Simulation summary

At the r²SCAN+rVV10, against HSE06's band edges level, interstitial H in Cd3Sn2TeI4Br4 (P-3m1) shows a formation energy of interstitial H⁺ at the valence-band top of 2.11 eV. At the r²SCAN+rVV10, against HSE06's band edges level, interstitial H in Be4TeSe3 (P3m1) shows a formation energy of interstitial H⁺ at the valence-band top of 2.41 eV. At the r²SCAN+rVV10, against HSE06's band edges level, Hᵢ in ordered In₀.₅Al₀.₅SiSe₃ (I4/mcm, no. 140) shows a formation energy of interstitial H⁺ at the valence-band top of 1.40 eV. According to r²SCAN, against HSE06's band edges, Hᵢ in Ba₂CaSnTe₄ (Ama2, no. 40) has a formation energy of interstitial H⁺ at the valence-band top of 0.92 eV. According to r²SCAN+rVV10, against HSE06's band edges, interstitial H in Y2CBr2 (R-3m) has a formation energy of interstitial H⁺ at the valence-band top of -0.94 eV. According to r²SCAN, against HSE06's band edges, Hᵢ in B₃Be₁₂C₉GeN₃Si₈ (P31m, no. 157) has a formation energy of interstitial H⁺ at the valence-band top of 2.70 eV. At the r²SCAN+rVV10, against HSE06's band edges level, Hᵢ in Be₁₀Cd₉PbTe₂₀ (I4̄, no. 82) shows a formation energy of interstitial H⁺ at the valence-band top of 1.20 eV. At the r²SCAN, against HSE06's band edges level, Hᵢ in Al₄CaO₁₂Sr₆Te (P4/mmm, no. 123) shows a formation energy of interstitial H⁺ at the valence-band top of 1.50 eV. At the r²SCAN, against HSE06's band edges level, Hᵢ in AlLaNb₄O₁₄SiSr₃ (P2₁, no. 4) shows a formation energy of interstitial H⁺ at the valence-band top of 1.54 eV. At the r²SCAN, against HSE06's band edges level, Hᵢ in Ca₃OPb (P6₃/mmc, no. 194) shows a formation energy of interstitial H⁺ at the valence-band top of 1.31 eV. According to r²SCAN, against HSE06's band edges, Hᵢ in AsCuGeS (R3m, no. 160) has a formation energy of interstitial H⁺ at the valence-band top of 1.34 eV. According to r²SCAN+rVV10, against HSE06's band edges, Hᵢ in SbSe₂ (C2/m, no. 12) has a formation energy of interstitial H⁺ at the valence-band top of 1.01 eV. According to r²SCAN, against HSE06's band edges, Hᵢ in Cu₂GeHgS₃Se (Cm, no. 8) has a formation energy of interstitial H⁺ at the valence-band top of 0.87 eV. According to r²SCAN+rVV10, against HSE06's band edges, Hᵢ in Ag₂HgSSe₃Sn (Cm, no. 8) has a formation energy of interstitial H⁺ at the valence-band top of 0.47 eV. According to r²SCAN, against HSE06's band edges, Hᵢ in copper germanium sulfide (Imm2, no. 44) has a formation energy of interstitial H⁺ at the valence-band top of 1.22 eV. At the r²SCAN+rVV10, against HSE06's band edges level, Hᵢ in Bi₂Sb₂Sr₅ (Cmce, no. 64) shows a formation energy of interstitial H⁺ at the valence-band top of 1.04 eV.